Computed values

When an As dangling bond (backed by one Al, one Ga and one In) with added S near the interface of Al2O3 on As-terminated In0.5Ga0.5As(001) (bottom As-terminated (001) In0.5Ga0.5As/Al2O3 interface #2, site 0.8 Å into In0.5Ga0.5As) is calculated with HSE06 hybrid DFT (remark: one site in one model; the carrier is trapped on other atoms nearby; the site was built around H, so may be tight; a lower structure may be missing; the passivant also bonds to other atoms; not checked against measurements), the binding energy (positive if bound) relative to a free S atom (charge 0 before and after) is 3.43 eV.